Simulation summary

[r²SCAN + harmonic transition-state theory] •Si≡Si3 defect near the HfO2/Si(001) interface, 0.6 Å into the Si from interface 1, the upper (001) face of Si against HfO2, total charge 0, reaction: Si• + HCl → Si-Cl + H (remark: one path at one site in one model; the bonds that change differ from those named; the released atom ends up bonded, not free; more than one step, with one saddle converged; only H's modes are counted; no tunnelling; not checked against measurements): factor by which the reverse reaction is faster with hydrogen than with deuterium at 125 °C = 2.9, factor by which the reverse reaction is faster with hydrogen than with deuterium at 400 °C = 1.9